Computed values

We ran DD-r²SCAN on a silicon dopant on a boron site next to a silicon dopant on a boron site in cubic BAs (space group No. 216) (ground-state structure at each charge state q) (remark: the pair may not be bound; not checked against measurements) and found that its relaxation volume at charge +1, Fermi level at the top of the valence band is 26.9 Å³, its defect relaxation volume in charge state +1 at E_F = E_CBM is 25.9 Å³, its lower bound over defect orientations of the formation energy change per unit tensile biaxial strain in the (001) plane, charge +1, Fermi level at VBM is -393 meV/%, its largest (most positive) strain derivative of the formation energy among defect orientations, (001) biaxial tension, charge state +1, Fermi level at the valence band maximum is -339 meV/%, its dE_f/dε for uniaxial stress ∥ [110] (ε > 0 in tension, q = +1, E_F = E_VBM, min. over orientations) is -201 meV/% and its maximum strain derivative of the defect formation energy over orientations, uniaxial tension along [110], charge state +1, Fermi level at the VBM is -133 meV/%.
We ran DD-r²SCAN on La on Hf's site next to a vacancy of O in HfZrO4 (space group Pc) (an ordered alloy, in its lowest form at each charge) (remark: not checked against measurements) and found that its relaxation volume at charge -1, Fermi level at the top of the valence band is 10.4 Å³, its defect relaxation volume in charge state -1 at E_F = E_CBM is 8.3 Å³, its gradient of formation energy against tensile biaxial strain, (001) plane, charge -1, p-type limit (E_F at VBM) is -193 meV/% and its ∂E_form/∂ε for [100] uniaxial loading with free lateral relaxation, tensile strain positive, charge -1, Fermi energy at the VBM is -35 meV/%.
When a silicon dopant on a zirconium site next to an aluminum dopant on a zirconium site in baddeleyite (ZrO2) (ground-state structure at each charge state q) is calculated with hybrid DFT (HSE06) (remark: not checked against measurements), the relaxation volume at charge -1, Fermi level at the top of the valence band is -5.2 Å³, the defect relaxation volume in charge state -1 at E_F = E_CBM is -4.7 Å³, the gradient of formation energy against tensile biaxial strain, (001) plane, charge -1, p-type limit (E_F at VBM) is 277 meV/% and the ∂E_form/∂ε for [100] uniaxial loading with free lateral relaxation, tensile strain positive, charge -1, Fermi energy at the VBM is 77 meV/%.
We ran DD-r²SCAN on Ga on Si's site next to Si on C's site in 4H-SiC (space group P63mc) (in its lowest form at each charge) (remark: the pair may not be bound; not checked against measurements) and found that its relaxation volume at charge -1, Fermi level at the top of the valence band is 19.4 Å³, its defect relaxation volume in charge state -1 at E_F = E_CBM is 19.0 Å³, its gradient of formation energy against tensile biaxial strain, (001) plane, charge -1, p-type limit (E_F at VBM) is -475 meV/%, its dE_f/dε for uniaxial stress ∥ [100] (ε > 0 in tension, q = -1, E_F = E_VBM, min. over orientations) is -203 meV/% and its maximum strain derivative of the defect formation energy over orientations, uniaxial tension along [100], charge state -1, Fermi level at the VBM is -183 meV/%.
When hydrogen in an interstitial position next to a silicon dopant on a gallium site in ZB GaAs (ground-state structure at each charge state q) is calculated with DFT (r2SCAN) (remark: the pair may not be bound), the relaxation volume at charge +2, Fermi level at the top of the valence band is 12.7 Å³, the defect relaxation volume in charge state +2 at E_F = E_CBM is 48.1 Å³, the lower bound over defect orientations of the formation energy change per unit tensile biaxial strain in the (001) plane, charge +2, Fermi level at VBM is -79 meV/%, the largest (most positive) strain derivative of the formation energy among defect orientations, (001) biaxial tension, charge state +2, Fermi level at the valence band maximum is -59 meV/%, the dE_f/dε for uniaxial stress ∥ [110] (ε > 0 in tension, q = +2, E_F = E_VBM, min. over orientations) is -57 meV/% and the maximum strain derivative of the defect formation energy over orientations, uniaxial tension along [110], charge state +2, Fermi level at the VBM is -19 meV/%.
We ran DD-r²SCAN on Y on Al's site next to Y on Al's site in α-Al2O3 (space group R-3c) (in its lowest form at each charge) (remark: not checked against measurements) and found that its relaxation volume at charge -1, Fermi level at the top of the valence band is 28.7 Å³ and its defect relaxation volume in charge state -1 at E_F = E_CBM is 20.6 Å³.
When a silicon dopant on a hafnium site next to a sulfur dopant on an oxygen site in monoclinic HfO2 (ground-state structure at each charge state q) is calculated with DD-r²SCAN (remark: not checked against measurements), the relaxation volume in charge state 0 is 9.6 Å³, the formation energy sensitivity to equibiaxial tensile strain in the (001) plane for the defect with charge 0, ∂E_form/∂ε is 21 meV/% and the slope of defect formation energy vs. axial tensile strain, uniaxial stress in the [100] direction, q = 0 is -42 meV/%.
We ran DD-r²SCAN on Au on Si's site next to interstitial vanadium (V, which isn't a vacancy) in diamond cubic Si (space group Fd-3m) (in its lowest form at each charge) (remark: the spin is unsure) and found that its relaxation volume in charge state 0 is 9.3 Å³, its lower bound over defect orientations of the formation energy change per unit tensile biaxial strain in the (001) plane, defect charge 0 is -85 meV/%, its (dE_f/dε_∥)_max over orientations, (001) biaxial strain, tension positive, q = 0 is -48 meV/%, its lowest slope of formation energy vs. tensile strain among defect orientations, uniaxial stress along [110], charge 0 is -60 meV/% and its highest slope of formation energy vs. tensile strain among defect orientations, uniaxial stress along [110], charge 0 is -18 meV/%.
When F on O's site next to N on O's site in HfSiO4 (space group I41/amd) (in its lowest form at each charge) is calculated with DD-r²SCAN (remark: not checked against measurements), the relaxation volume at charge +1, Fermi level at the top of the valence band is 3.7 Å³ and the defect relaxation volume in charge state +1 at E_F = E_CBM is 7.6 Å³.
We ran DD-r²SCAN on an antimony dopant on a tin site next to a gallium dopant on a tin site in rutile SnO2 (ground-state structure at each charge state q) (remark: not checked against measurements) and found that its relaxation volume at charge +1, Fermi level at the top of the valence band is -6.1 Å³ and its defect relaxation volume in charge state +1 at E_F = E_CBM is 2.5 Å³.
When C on O's site next to Ca on Ga's site in β-Ga2O3 (space group C2/m) (in its lowest form at each charge) is calculated with DD-r²SCAN (remark: not checked against measurements), the relaxation volume in charge state 0 is 13.6 Å³.
When a hafnium dopant on an aluminum site next to a carbon dopant on a nitrogen site in wurtzite AlN (space group No. 186) (ground-state structure at each charge state q) is calculated with hybrid DFT (HSE06) (remark: not checked against measurements), the relaxation volume in charge state 0 is 11.1 Å³, the formation energy sensitivity to equibiaxial tensile strain in the (001) plane for the defect with charge 0, ∂E_form/∂ε is -313 meV/% and the slope of defect formation energy vs. axial tensile strain, uniaxial stress in the [100] direction, q = 0 is -111 meV/%.
We ran DD-r²SCAN on a substitutional arsenic impurity next to a substitutional arsenic impurity in Ge-I (ground-state structure at each charge state q) and found that its relaxation volume in charge state 0 is 6.2 Å³, its formation energy sensitivity to equibiaxial tensile strain in the (001) plane for the defect with charge 0, ∂E_form/∂ε is -37 meV/%, its lowest slope of formation energy vs. tensile strain among defect orientations, uniaxial stress along [110], charge 0 is -42 meV/% and its highest slope of formation energy vs. tensile strain among defect orientations, uniaxial stress along [110], charge 0 is 6 meV/%.
When a substitutional sulfur impurity next to a substitutional oxygen impurity in diamond (C) (ground-state structure at each charge state q) is calculated with hybrid DFT (HSE06), the relaxation volume at charge +1, Fermi level at the top of the valence band is 11.3 Å³, the defect relaxation volume in charge state +1 at E_F = E_CBM is 12.1 Å³, the lower bound over defect orientations of the formation energy change per unit tensile biaxial strain in the (001) plane, charge +1, Fermi level at VBM is -680 meV/%, the largest (most positive) strain derivative of the formation energy among defect orientations, (001) biaxial tension, charge state +1, Fermi level at the valence band maximum is -385 meV/%, the dE_f/dε for uniaxial stress ∥ [110] (ε > 0 in tension, q = +1, E_F = E_VBM, min. over orientations) is -365 meV/% and the maximum strain derivative of the defect formation energy over orientations, uniaxial tension along [110], charge state +1, Fermi level at the VBM is -120 meV/%.
When helium in an interstitial position in zinc-blende InP (lowest-energy structure on the migration pathway) is calculated with DFT-PBEsol (remark: a rival form or path lies close; the same calculation in r2SCAN missed its lab check), the relaxation volume in charge state 0 is 3.8 Å³.